Calculated properties

r²SCAN+D4 predicts that rhodium oxyhydroxide [R3m, No. 160] has an atomic volume of 9.2 Å³ per atom.